Simulation summary

With r²SCAN-D4//ωB97X-D3(BJ), we obtain for the gas-phase dissociative electron attachment e⁻ + MoCl5(SMe) → MoCl5 + SMe⁻ (remark: not checked against measurements) a thermochemical threshold energy at 0 K of -0.86 eV.
With ωB97M-V//ωB97X-D3(BJ), we obtain for the gas-phase ion-pair formation e⁻ + GaMe2Et → GaMe2⁺ + C2H5⁻ + e⁻ (remark: not checked against measurements) a thermochemical threshold energy at 0 K of 9.13 eV.
With r²SCAN-D4//ωB97X-D3(BJ), we obtain for O⁻ formation from gaseous WO$_{2}$Br$_{2}$ by electron-induced ion-pair dissociation, leaving WOBr$_{2}$⁺ (remark: not checked against measurements) a thermochemical threshold energy at 0 K of 14.13 eV.
With B2GP-PLYP-D3(BJ)//ωB97X-D3(BJ), we obtain for the gas-phase dissociative ionization e⁻ + InMe2(SiH3) → InMe(SiH3) + CH3⁺ + 2 e⁻ (remark: not checked against measurements) a thermochemical threshold energy at 0 K of 12.36 eV.
With PBE0-D3(BJ)//ωB97X-D3(BJ), we obtain for dissociative electron capture by gaseous IrO$_{2}$Cl to give IrO$_{2}$⁻ and atomic chlorine (remark: not checked against measurements) a thermochemical threshold energy at 0 K of 0.03 eV.
Calculations on the gas-phase dissociative electron attachment e⁻ + BCl3(py) → BCl2(py)⁻ + Cl (py: pyridine) with B2GP-PLYP-D3(BJ)//ωB97X-D3(BJ) (remark: not checked against measurements) yield a thermochemical threshold energy at 0 K of 2.86 eV.
Calculations on the gas-phase dissociative ionization e⁻ + SnMe3F → SnMe2F + CH3⁺ + 2 e⁻ with PBE0-D3(BJ)//ωB97X-D3(BJ) (remark: not checked against measurements) yield a thermochemical threshold energy at 0 K of 12.86 eV.
With ωB97M-V//ωB97X-D3(BJ), we obtain for the gas-phase dissociative ionization e⁻ + Mg(OMe) → Mg⁺ + OCH3 + 2 e⁻ (remark: not checked against measurements) a thermochemical threshold energy at 0 K of 9.92 eV.
With r²SCAN-D4//ωB97X-D3(BJ), we obtain for the gas-phase dissociative electron attachment e⁻ + TiCp(NMe2)3 → TiCp(NMe2)2 + NMe2⁻ (remark: not checked against measurements) a thermochemical threshold energy at 0 K of 2.36 eV.
Calculations on the gas-phase dissociative ionization e⁻ + Ga(OMe)3 → Ga(OMe)2⁺ + OCH3 + 2 e⁻ with B2GP-PLYP-D3(BJ)//ωB97X-D3(BJ) (remark: not checked against measurements) yield a thermochemical threshold energy at 0 K of 11.06 eV.
Calculations on the gas-phase ion-pair formation e⁻ + 2-C4F6 → CF3CC⁻ + CF3⁺ + e⁻ (parent molecule: hexafluoro-2-butyne) with CCSD(T)//ωB97X-D3(BJ) (remark: not checked against measurements) yield a thermochemical threshold energy at 0 K of 10.37 eV.
Calculations on the gas-phase ion-pair formation e⁻ + Mo(C2H4)(CO)2 → Mo(C2H4)(CO)⁻ + CO⁺ + e⁻ with ωB97M-V//ωB97X-D3(BJ) (remark: not checked against measurements; a ground state's spin is unsure) yield a thermochemical threshold energy at 0 K of 15.45 eV.